First-principles data

* zinc-blende aluminium arsenide, substitutional H on the As site (HAs), charge q = 0, off-site relaxation of H, quasi-interstitial beside the vacant site: DFT (r2SCAN) distance from H to Al (the 2 nearest Al among the neighbors of H and of its starting site) 1.82 Å, stretching force constant between H and Al (the 2 nearest Al among the neighbors of H and of its starting site) 1.6 eV/Å², distance from H to Al (the 3rd to 4th nearest Al among the neighbors of H and of its starting site) 3.23 Å, stretching force constant between H and Al (the 3rd to 4th nearest Al among the neighbors of H and of its starting site) 0.1 eV/Å², distance from H to As (the 4 nearest As among the neighbors of H and of its starting site) 3.24 Å, stretching force constant between H and As (the 4 nearest As among the neighbors of H and of its starting site) 0.8 eV/Å²
* SiMe3(NMe2) adsorbed on bare MgO(100), undissociated, 0.71 molecules/nm²: rev-vdW-DF2//r2SCAN+rVV10 (remark: not checked against measurements) adsorption energy (negative if bound) -0.65 eV